First-principles data

r²SCAN+rVV10 with HSE06 band edges predicts that a P6_3/mmc silver cobalt oxide (10-10)/F-43m gallium arsenide (110) stack has a VBO (AgCoO2 − GaAs) of -1.41 eV and a CBO (AgCoO2 − GaAs) of 0.0808 eV.
r²SCAN+rVV10 with HSE06 band edges predicts that a Pa-3 magnesium ditelluride (110)/F-43m aluminum arsenide (110) stack has a VBO (MgTe2 − AlAs) of 0.164 eV and a CBO (MgTe2 − AlAs) of -0.0740 eV.
r²SCAN+rVV10 with HSE06 band edges predicts that a F-43m silver iodide (110)/I-42d copper indium diselenide (110) stack has a VBO (AgI − CuInSe2) of -0.457 eV and a CBO (AgI − CuInSe2) of 1.08 eV.
r²SCAN+rVV10 with HSE06 band edges predicts that a F-43m ErNiSb(110)/Pnma BaCu2S2(100) stack (remark: 4f levels left out) has a VBO (ErNiSb − BaCu2S2) of 0.861 eV and a CBO (ErNiSb − BaCu2S2) of -0.774 eV.
r²SCAN+rVV10 with HSE06 band edges gives a Fm-3m strontium selenide (100)/F-43m indium antimonide (110) stack a VBO (SrSe − InSb) of -1.42 eV and a CBO (SrSe − InSb) of 1.43 eV.
r²SCAN+rVV10 with HSE06 band edges predicts that an I4_1/a zirconium germanate (001)/P6_3mc aluminum nitride (10-10) stack has a VBO (ZrGeO4 − AlN) of -1.85 eV and a CBO (ZrGeO4 − AlN) of -1.67 eV.
r²SCAN+rVV10 with HSE06 band edges predicts that P4/nmm SnO(001) on P42/nmc HfO2(001), fit 2 has a VBO (SnO − HfO2) of 4.70 eV and a CBO (SnO − HfO2) of -1.37 eV.
r²SCAN+rVV10 with HSE06 band edges predicts that a F-43m beryllium telluride (110)/C2/m gallium oxide (100) stack, coincidence cell 2 has a VBO (BeTe − Ga2O3) of 3.41 eV and a CBO (BeTe − Ga2O3) of 1.63 eV.
r²SCAN+rVV10 with HSE06 band edges gives an Ia-3 magnesium phosphide (110)/Imma magnesium heptaboride (010) stack a VBO (Mg3P2 − MgB7) of -0.754 eV and a CBO (Mg3P2 − MgB7) of -0.676 eV.
r²SCAN+rVV10 with HSE06 band edges predicts that P21/c HfO2(10-1) on P-3m1 Pr2O2Se(01-11) (remark: 4f levels left out) has a VBO (HfO2 − Pr2O2Se) of -1.31 eV and a CBO (HfO2 − Pr2O2Se) of 1.36 eV.
r²SCAN+rVV10 with HSE06 band edges predicts that a Fm-3m strontium fluoride (111)/P6_3/mmc CaIn2P2(0001) stack has a VBO (SrF2 − CaIn2P2) of -5.41 eV and a CBO (SrF2 − CaIn2P2) of 2.52 eV.
r²SCAN+rVV10 with HSE06 band edges predicts that a F-43m zinc selenide (110)/P-4m2 InGaSb2(100) [zincblende (110)] stack has a VBO (ZnSe − InGaSb2) of -1.28 eV.